Simulation summary

| crystal | symmetry | case | method | remark | result |
|---|---|---|---|---|---|
| inward diffusion of F at the Si-terminated hexagonal MoSi2(10-11) surface | - | the most weakly bound atom of an adsorbed layer of 9.8 F atoms/nm² (7 per cell), with the others left on the surface, from its most stable site up to 2.15 Å deep to that 2.15 to 4.3 Å deep | RPBE + harmonic transition-state theory on rescaled rev-vdW-DF2 geometries and vibrations | not checked against measurements; a whole plane shifted sideways, so it may depend on the slab's size | decimal logarithm of the rate constant k in reciprocal seconds at 200 °C 2.0; decimal logarithm of the rate constant k in reciprocal seconds at 300 °C 3.9; decimal logarithm of the rate constant k in reciprocal seconds at 400 °C 5.3 |
| Al₇BN₈ | Cm, No. 8 | Al-site Nb, alloy with ordered site occupancy, 4b crystallographic site with 4 adjacent nitrogen atoms, 1.90 Å away on average | DD-RSH-CAM | - | nearest-neighbour Nb–N distance, charge state -1 2.07 angstrom; displacement of Nb from the lattice site in charge state -1 0.30 angstrom; nearest-neighbour Nb–N distance, charge state -2 2.12 angstrom; displacement of Nb from the lattice site in charge state -2 0.35 angstrom; nearest-neighbour Nb–N distance, charge state -3 2.03 angstrom; displacement of Nb from the lattice site in charge state -3 0.32 angstrom |
| InAlP₂ (P-4m2) containing 1.4×10²¹ Be atoms/cm³ in place of 12.5% of the In atoms | - | ordered alloy, neutral dopants in a periodic supercell, undoped r2SCAN lattice parameters, without SOC | TASK on r²SCAN geometries | not checked against measurements | number of free holes contributed by each dopant atom 1 |
| reaction HCOOH* → HCOO* + H* on Rh(111) precovered with 1.3 hfac per nm² | - | 1.57 nm² cell, hfac: hexafluoroacetylacetonate | optB88-vdW//rev-vdW-DF2 | the same calculation in rev-vdW-DF2 missed its lab check on clean surfaces' barriers; the clean surface's value is doubtful; the clean surface's cell may differ in width | transition-state energy relative to that on the clean surface, both referenced to the gas phase -0.11 eV |
| F adsorbed on clean Si(111)-2×2 (adatom and rest-atom structure), 10.4 atoms/nm² | - | lateral cell area of 1.53 nm² | r²SCAN+rVV10 | a rebuilt layer, which a real surface needn't reach | number of cleaved back bonds in the supercell 10 |
| rutile titanium(IV) oxide | - | Ti-site Zn, charge -1, spin 1/2, about Cs symmetry, nucleus: O with 3 Ti at 1.93 to 2.00 Å, 2.72 Å from the atom with the most spin, mean of 2 alike | hybrid DFT (HSE06) | this charge is never the stable one | ¹⁷O principal hyperfine coupling constant (smallest in magnitude) -2.17 MHz; intermediate-magnitude principal value of the ¹⁷O hyperfine tensor -2.42 MHz; ¹⁷O principal hyperfine coupling constant (largest in magnitude) -18.5 MHz; core spin-polarisation contribution to A_iso(¹⁷O) 4.42 MHz |
| vapor-phase conversion of Sn(CH₃)₄ and NH₂ into Sn(CH₂)(CH₃)₃ and NH₃ by an abstraction mechanism | - | - | PW6B95-D3(BJ)//ωB97X-D3(BJ) | the same calculation in ωB97M-V missed its lab check on activation energies | H(TS) − H(separated reactants) at 298 K on the doublet (S = 1/2) surface 25.7 kJ mol⁻¹ |
| GaN (gallium mononitride) | - | Ga-site Ru, charge +2, spin 1/2, about Cs symmetry, nucleus: N with 1 Ru at 1.93 Å and 3 Ga at 2.02 to 2.03 Å, 1.93 Å from the atom with the most spin | DD-PBE0 on HSE06 geometries | - | isotropic hyperfine parameter A_iso of ¹⁴N 0.51 MHz; dipolar hyperfine coupling T of ¹⁴N (A∥ = A_iso + 2T) 4.15 MHz; ¹⁴N nuclear quadrupole coupling constant 1.63 MHz; N↑ − N↓ in the atom's Voronoi cell 0.060 electrons |
| HfO₂(1̄11) (monoclinic), bare then modified, O ⟶ 2 Cl at 0.8 nm⁻² | - | recoil ejection of HfCl from the surface, 19.76 eV recoil along the outward surface normal applied to HfCl as a unit, bridging ligands included, 6 Hf-O and 1 Cl-Hf surface bonds, Hf 2.45 Å beneath the topmost atom, 1.31 nm² supercell, T = 0 K, single MD trajectory | r²SCAN molecular dynamics | - | ΔE_pot at 288.62 fs 14.23 eV |
| single In adatom on bare W-terminated WC(0001) | - | adsorption only, no surface reaction | r²SCAN+rVV10 | this method missed its lab check | atomic binding energy to the surface, referenced to the atom in vacuum (positive if bound) 3.02 eV |
| Ru(acac)3 adsorbed on Al-terminated RuAl(100) precovered with 14.9 Al per nm² | - | 1.61 nm² cell, acac: acetylacetonate | rev-vdW-DF2 | this method missed its lab check on clean surfaces; the layer is metastable | energy of adsorption (negative = exothermic) -3.90 eV |
| molecular O₂ trapped interstitially in an amorphous In/Ga/Zn oxide, In:Ga:Zn = 2:1:1 | - | located by a void, where at net charge 0 it sits as triplet molecular O₂, one end forming a 2.56 Å In–O bond and the other O free of metal bonds, electron chemical potential at the CBM, referred to gaseous O₂ | DFT (r2SCAN) | a learned potential made the glass; not checked against measurements, and a related check on crystals missed; without dispersion; one site in one model | formation energy at charge 0 0.51 eV; formation energy at charge -1 -0.01 eV; formation energy at charge -2 -0.36 eV |
| reaction Ru(dmbd)(CO)3* → Ru(CH3C(CH2)C(CH2)CH2)(CO)3* + H* on Ru(10-15) | - | dmbd: 2,3-dimethylbutadiene | r²SCAN+rVV10//rev-vdW-DF2 | the same calculation in rev-vdW-DF2 missed its lab check; it probably has a faster way to split | activation barrier relative to the adsorbed reactant 0.39 eV; Ea,app (from the gas-phase reactant) -5.20 eV |
| gaseous Pt(CO)2(NCMe) | - | name: (acetonitrile)dicarbonylplatinum | ωB97X-D3(BJ) | - | minimum center–ligand bond length r(Pt–C) 1.901 angstrom; longest Pt(center)–C(ligand) distance 1.974 angstrom; Pt–N distance 2.133 angstrom; θ(C–Pt–C) 107 °; θ_min(C–Pt–N) 107 °; widest C–Pt–N angle 146 ° |
| Al(CH3CH(CH2)CH3) adsorbed on Al/Cu-terminated η2-CuAl(001) (axes b < c < a) | - | - | rev-vdW-DF2 | - | net QTAIM charge on the adsorbate 0.50 e; adsorption-induced work function change at a coverage of one adsorbate per 1.23 nm² 0.09 eV; top harmonic vibrational frequency of the adsorbed species 3001 cm⁻¹ |
| Ni at the coincidence interface of Cu(001) with TiN(001) | - | substituting on the most compressed Cu site, one solute atom per 0.83 nm², matched at 13:9 surface cells, rotated by 33.7°, TiN strained by 1.5% and 1.5% | DFT (r2SCAN) | not checked against measurements; an idealized interface, with no sites tried inside the TiN | segregation energy relative to a substitutional site in bulk Cu (negative = favorable segregation) 0.12 eV |
| CH₃CH₂I(ads) → C₂H₅(ads) + I(ads) on Ir(111) at a PF₃ precoverage of 2.9 nm⁻² | - | simulation cell of 1.03 nm² in the surface plane | rev-vdW-DF2 | - | carbon-iodine distance in the activated complex (bond being broken) 2.88 angstrom; rigid-slab imaginary frequency at the first-order saddle point, given as a positive number 125 cm⁻¹; net Bader charge on the adsorbate in the activated complex 0.26 e; ZPE correction to the forward barrier -0.08 eV |
| Ta | Im-3m | Bi migration by the vacancy mechanism, on Ta's site, paired with a vacancy of Ta | RPBE on r²SCAN geometries | the same calculation in r2SCAN missed its lab check on differences between solutes | activation energy for diffusion including vacancy formation, thermal equilibrium vacancies 3.39 eV; diffusion activation energy at constant vacancy concentration 0.44 eV |
| transition state of the gas-phase abstraction Ru(EtCp)(dmpd) + F → Ru(CH3C(CH2)CHC(CH2)CH2)(EtCp) + HF | - | doublet path; dmpd: 2,4-dimethylpentadienyl | ωB97X-D3(BJ) | - | imaginary frequency ν‡ (absolute value) 954 cm⁻¹; net Hirshfeld charge on the first reactant moiety 0.41 e; α minus β electron population on the first reactant's atoms 1.00 |
| amorphous In-Ga-Zn-O (In:Ga:Zn = 3:2:1) | - | In atom (bonded to 6 O; 3.63 Å from the defect) at interstitial H (charge -1; as H on metal; nearest metals In at 1.8 Å, Zn at 2.1 Å, Ga at 2.7 Å, Zn at 3.1 Å and Ga at 3.5 Å) | LAK on r²SCAN geometries | such values missed their lab check, which had only other elements; a learned potential made the glass; usually not the lowest form at this charge; the sign means little, as η is near 1 | ¹¹⁵In nuclear quadrupole coupling constant (C_Q) 149 MHz |
| α-aluminum(III) oxide | - | complex of Al-site Si and Al-site Hf, charge -1, spin 1/2, about C3 symmetry, nucleus: Al with 6 O at 1.84 to 1.99 Å, 3.23 Å from the atom with the most spin, mean of 3 alike | r²SCAN on HSE06 geometries | this charge is never the stable one | ²⁷Al quadrupolar coupling constant -3.27 MHz; N↑ − N↓ in the atom's Voronoi cell -0.001 electrons |
| α-cristobalite SiO2(101) with 4.9 single silanols per nm² | - | C atom (in C6H18SbSi2Zn; bonded to 3 H and Si; one of 6 alike) of the adsorbed product of the step O-ZnCl* + Sb(SiMe3)3 → O-Zn(Sb(SiMe3)2)* + SiMe3Cl (earlier: ZnCl2 binds at O-H and loses Cl as HCl), coverage 0.61 per nm² | HSE06 ΔSCF on r²SCAN+rVV10 geometries | its lab check passed, but had no case like this; the product may have lower forms; less sure, as electrons probably drifted into a level that the hole pulls down | C 1s binding energy (referenced to the vacuum level of the adsorbate-free surface, calibrated to one measured line) 289.62 eV |
| TiCpCl3 adsorbed on Al-terminated Al3Ti(110) precovered with 7.1 CH3 per nm² | - | simulation cell of 1.4 nm² in the surface plane | RPBE//rev-vdW-DF2 | the same calculation in rev-vdW-DF2 missed its lab check on clean surfaces; an adsorbed state may be short-lived; the layer has a lower arrangement that the search missed; the layer is metastable; it binds differently on the clean surface | adsorption energy relative to that on the clean surface (positive = destabilized) 0.26 eV |
| Nb_6 cluster on the clean Ta-terminated θ-TaN(0001) surface | - | adsorption only, no surface reaction | RPBE | the same calculation in r2SCAN+rVV10 missed its lab check; a larger cell may hold a lower, longer shape | energy of the heaped or upright form relative to the flat-lying form 0.20 eV |